First-principles data

Formula & Space group & System & Theory & Result \\
\hline
CoRu8Mo5 & Cm & Pb replacing Mo (next to 8 Mo and 4 Ru), 1 in 15 & GAM & mean density of states in a window of roughly ±0.4 eV centred on EF 1.035 states/eV per atom \\
Pt2Ni3Sn4 & P3m1 & neutral Ni vacancy (next to 2 Pt and 6 Sn), 36-atom cell & r2SCAN+rVV10 & mean density of states in a window of roughly ±0.4 eV centred on EF 0.424 states/eV per atom \\
In8Ag4Sr & C2/m & neutral antisite In on the Ag sublattice, 26-atom cell & r²SCAN & mean density of states in a window of roughly ±0.4 eV centred on EF 0.327 states/eV per atom \\
TiTa3Mg4N8 & R-3m & neutral N-site vacancy (next to 3 Mg, 2 Ta and 1 Ti), 32-atom cell & AM05 & mean density of states in a window of roughly ±0.4 eV centred on EF 0.283 states/eV per atom \\
MoTiSiC3 & P3m1 & neutral C-site vacancy (site 2 of 6), 48-atom cell & LDA & mean density of states in a window of roughly ±0.4 eV centred on EF 0.234 states/eV per atom \\
L12 AlFe3 & Pm-3m & Pd replacing Fe, 8.33% Pd & r²SCAN & mean density of states in a window of roughly ±0.4 eV centred on EF 0.492 states/eV per atom; spin polarisation near the Fermi level -42.15 %; total spin magnetic moment of the cell 27.16 Bohr magnetons; maximum spin magnetic moment on a single atom 2.631 Bohr magnetons \\
Ni6BSi2 & P31m & - & r2SCAN+rVV10 & mean density of states in a window of roughly ±0.4 eV centred on EF 0.459 states/eV per atom \\
famatinite Cu3SbS4 & I-42m & Pb replacing Cu (site 2 of 2), 1 in 12 & r²SCAN & mean density of states in a window of roughly ±0.4 eV centred on EF 0.314 states/eV per atom \\
Pd2Si & Fm-3m & Bi replacing Si, 1 in 8 & revTPSS & mean density of states in a window of roughly ±0.4 eV centred on EF 0.518 states/eV per atom \\
Pd2Se3 & Pbcn & - & PBEsol & mean density of states in a window of roughly ±0.4 eV centred on EF 0.498 states/eV per atom \\
Ti4MgS8 & R-3m & Se replacing S (4-fold site), 12.5% Se & PBEsol & mean density of states in a window of roughly ±0.4 eV centred on EF 0.457 states/eV per atom \\
HfPd6Ag & P4/mmm & - & vdW-DF2 & mean density of states in a window of roughly ±0.4 eV centred on EF 0.766 states/eV per atom \\
Zr7In & Fm-3m & neutral Zr-on-In antisite, 32-atom cell & r²SCAN & mean density of states in a window of roughly ±0.4 eV centred on EF 1.314 states/eV per atom \\
Y3Ir7Ni2 & C2/m & neutral Y vacancy (20-fold site), 36-atom cell & r2SCAN+SOC & mean density of states in a window of roughly ±0.4 eV centred on EF 0.864 states/eV per atom \\
VHf3C2As2 & P3m1 & - & HSE06 & mean density of states in a window of roughly ±0.4 eV centred on EF 0.355 states/eV per atom \\
La2Ni4InGa3 & P-4m2 & neutral Ni-on-Ga antisite (4-fold site), 30-atom cell & r²SCAN & mean density of states in a window of roughly ±0.4 eV centred on EF 0.746 states/eV per atom \\
Mg2CaBa3 & P4/mmm & neutral Ba-site vacancy (8-fold site), 24-atom cell & r²SCAN & mean density of states in a window of roughly ±0.4 eV centred on EF 1.166 states/eV per atom \\
PtRhIr2 & P4/mmm & neutral antisite Rh on the Ir sublattice, 32-atom cell & r²SCAN & mean density of states in a window of roughly ±0.4 eV centred on EF 1.272 states/eV per atom \\
AgMoZr6 & C2/m & Pb replacing Mo, 1 in 4 & HSE06 & mean density of states in a window of roughly ±0.4 eV centred on EF 0.807 states/eV per atom \\
PdRh3 & P4/mmm & Ir replacing Rh (next to 12 Rh), 1 in 24 & mBEEF & mean density of states in a window of roughly ±0.4 eV centred on EF 1.346 states/eV per atom \\
Y6SiTe3S2 & C2/m & neutral Y-site vacancy (site 2 of 2), 36-atom cell & rev-vdW-DF2 & mean density of states in a window of roughly ±0.4 eV centred on EF 0.365 states/eV per atom \\
IrTa4 & I4/m & Cu replacing Ir, 1 in 5 & PBEsol & mean density of states in a window of roughly ±0.4 eV centred on EF 0.715 states/eV per atom \\
Y8P3S4 & C2/m & neutral P vacancy (site 2 of 2), 30-atom cell & HSE06 & mean density of states in a window of roughly ±0.4 eV centred on EF 0.349 states/eV per atom \\
Sc5SeS5 & P-1 & Al replacing Sc (site 2 of 3), 1 in 15 & PBEsol & mean density of states in a window of roughly ±0.4 eV centred on EF 0.376 states/eV per atom \\